Computed values

Formula, Space group, Theory, Remark, Result
LiZn(CO3)(OH), Pmn2_1, r2SCAN, signs depend on the cell's orientation, piezoelectric modulus d15 -8.3 pC/N; piezoelectric modulus d24 -10.4 pC/N; piezoelectric modulus d31 3.3 pC/N; piezoelectric modulus d32 -6.6 pC/N; piezoelectric modulus d33 0.7 pC/N
ScZrMoO6, P42nm, r2SCAN+U and HSE06, signs depend on the cell's orientation, piezoelectric modulus d15 -0.6 pC/N; piezoelectric modulus d31 -0.6 pC/N; piezoelectric modulus d33 1.1 pC/N
CdZn2Te3, Cc, r2SCAN+rVV10 and r2SCAN, signs depend on the cell's orientation, piezoelectric modulus d31 -0.2 pC/N; piezoelectric modulus d32 0.1 pC/N; piezoelectric modulus d33 0.2 pC/N; piezoelectric modulus d35 0.1 pC/N
Cd3BeS4, I-42m, r2SCAN, signs depend on the cell's orientation, piezoelectric modulus d14 -7.9 pC/N; piezoelectric modulus d36 -6.0 pC/N
Ba2ZnSe2F2, P-4m2, r2SCAN, signs depend on the cell's orientation, piezoelectric modulus d15 0.3 pC/N; piezoelectric modulus d31 -0.5 pC/N
Ba3Lu4O9, R32, r2SCAN, signs depend on the cell's orientation, piezoelectric modulus d11 0.4 pC/N; piezoelectric modulus d14 -4.0 pC/N
ordered Ga0.5Al0.5As0.5P0.5, R3m, r2SCAN, signs depend on the cell's orientation, piezoelectric modulus d15 -1.0 pC/N; piezoelectric modulus d22 -0.8 pC/N; piezoelectric modulus d31 -0.5 pC/N; piezoelectric modulus d33 1.0 pC/N
IrSiS, P2_1, r2SCAN, signs depend on the cell's orientation, piezoelectric modulus d34 -1.3 pC/N; piezoelectric modulus d36 0.0 pC/N
Ag4HgSi2S7, Cc, r2SCAN, signs depend on the cell's orientation, piezoelectric modulus d31 8.2 pC/N; piezoelectric modulus d32 -11.6 pC/N; piezoelectric modulus d33 -0.2 pC/N; piezoelectric modulus d35 38.2 pC/N
SrSn3Se4, Pm, r2SCAN+rVV10 and r2SCAN, signs depend on the cell's orientation, piezoelectric modulus d31 -10.4 pC/N; piezoelectric modulus d32 4.0 pC/N; piezoelectric modulus d33 -16.3 pC/N; piezoelectric modulus d35 49.7 pC/N
Ca2GeB2O7, P-42_1m, r2SCAN, signs depend on the cell's orientation, piezoelectric modulus d14 -0.8 pC/N; piezoelectric modulus d36 -0.3 pC/N
Li2CaHfF8, I-4, r2SCAN, signs depend on the cell's orientation, piezoelectric modulus d14 -2.6 pC/N; piezoelectric modulus d15 -2.0 pC/N; piezoelectric modulus d31 -1.6 pC/N; piezoelectric modulus d36 7.3 pC/N
LuTa7O19, P-6c2, r2SCAN, signs depend on the cell's orientation, piezoelectric modulus d22 1.1 pC/N
La2Bi4O9, C2, r2SCAN, signs depend on the cell's orientation, piezoelectric modulus d34 17.9 pC/N; piezoelectric modulus d36 46.2 pC/N
Ag2MnSiS4, I-42m, r2SCAN and HSE06, signs depend on the cell's orientation, piezoelectric modulus d14 -12.6 pC/N; piezoelectric modulus d36 -11.3 pC/N
Pb2B2O5, P1, r2SCAN, signs depend on the cell's orientation, piezoelectric modulus d21 3.8 pC/N; piezoelectric modulus d22 -3.5 pC/N; piezoelectric modulus d23 -1.5 pC/N; piezoelectric modulus d24 5.8 pC/N; piezoelectric modulus d25 4.3 pC/N; piezoelectric modulus d26 -17.3 pC/N
half-Heusler HoNiSb, -, r2SCAN, signs depend on the cell's orientation, piezoelectric modulus d14 6.1 pC/N
HfSnO4, I4_1md, r2SCAN, signs depend on the cell's orientation, piezoelectric modulus d15 0.7 pC/N; piezoelectric modulus d31 -0.2 pC/N; piezoelectric modulus d33 0.5 pC/N
PbGe4O9, C2, r2SCAN, signs depend on the cell's orientation, piezoelectric modulus d14 -5.3 pC/N; piezoelectric modulus d16 -27.7 pC/N; piezoelectric modulus d21 -2.0 pC/N; piezoelectric modulus d22 -5.7 pC/N; piezoelectric modulus d23 -0.2 pC/N; piezoelectric modulus d25 -6.8 pC/N
Zr3O3N2, Cm, r2SCAN, signs depend on the cell's orientation, piezoelectric modulus d11 0.4 pC/N; piezoelectric modulus d12 -0.5 pC/N; piezoelectric modulus d13 -0.6 pC/N; piezoelectric modulus d15 -0.3 pC/N; piezoelectric modulus d24 -1.4 pC/N; piezoelectric modulus d26 -2.1 pC/N
In3AsSe3, Cm, r2SCAN+rVV10 and r2SCAN, signs depend on the cell's orientation, piezoelectric modulus d11 3.2 pC/N; piezoelectric modulus d12 0.2 pC/N; piezoelectric modulus d13 -0.8 pC/N; piezoelectric modulus d15 7.7 pC/N; piezoelectric modulus d24 4.7 pC/N; piezoelectric modulus d26 1.2 pC/N
Ag3(SO4)F, P-43m, r2SCAN, signs depend on the cell's orientation, piezoelectric modulus d14 56.5 pC/N
KLaGeS4, P21, r2SCAN+rVV10 and r2SCAN, signs depend on the cell's orientation, piezoelectric modulus d14 -0.9 pC/N; piezoelectric modulus d16 -2.6 pC/N; piezoelectric modulus d21 1.3 pC/N; piezoelectric modulus d22 15.6 pC/N; piezoelectric modulus d23 -6.2 pC/N; piezoelectric modulus d25 -1.4 pC/N
IrNb3(PO4)6, R3, r2SCAN, signs depend on the cell's orientation, piezoelectric modulus d11 0.1 pC/N; piezoelectric modulus d14 1.1 pC/N; piezoelectric modulus d15 1.9 pC/N; piezoelectric modulus d22 0.9 pC/N; piezoelectric modulus d31 1.6 pC/N; piezoelectric modulus d33 -1.8 pC/N